Crystal	Symmetry	System	Method	Average DOS within approximately ±0.4 eV of the Fermi level [states/eV per atom]
Hf3Si2	P4/mbm	Be substituting for Si, 1 in 12	r2SCAN+D3(BJ)	0.636